Calculated properties

- excess oxygen atom in a-Ru72B28, energetically preferred site, mean of the cells: r²SCAN (remark: a learned potential made the glass) distance from O to the nearest host atom 1.61 Å, coordination number of O 4
- excess oxygen atom in a-W36Si14N50, mean over cells, at the highest saddle of the easiest endless path: r²SCAN (remark: a learned potential made the glass) distance from O to the nearest host atom 1.82 Å, coordination number of O 3.3